compound & system & method & remark & harmonic frequency [cm^-1] \\
\hline
Si(100)-(2×1), with one OH and one H on each dimer, and every OH on the same side of the row & band of the bend of OH bonded to Hf and Si (one mode per cell) at the reacting site after the step O-H* + HfCl4 → O-HfCl3* + HCl, 1.2 nm² cell & rev-vdW-DF2 & the product may have lower forms & 1030 \\
α-cristobalite SiO$_2$(101) surface with 4.9 single silanol groups per nm² & band of the Mo-N stretch of N bonded to C and Mo (mixed with the rock of CH3 bonded to C; C-N stretch of N bonded to C and Mo; one mode per cell) at the reacting site after the step O-H* + Mo(NtBu)2(NMe2)2 → O-Mo(NtBu)2(NMe2)* + HNMe2, 1.6 nm² cell & rev-vdW-DF2 & such values missed their lab check in r2SCAN+rVV10; the product may have lower forms & 1087 \\